Calculated properties

Mo monomer on Ta(110) with a quarter of the first-layer atoms replaced by Sb / r2SCAN+rVV10 (remark: the added element's arrangement is assumed) / nearest-neighbor Ta distance at the saddle point of the minimum-barrier hop: 2.30 angstrom / z$_{TS}$ − z$_{top}$(clean) for the lowest-barrier hop: 1.27 angstrom / Bader charge at the transition state for the most favourable hop: -0.20 e / size of the adatom's Hirshfeld spin moment at the activated state of the easiest hop: 0.25 μ_B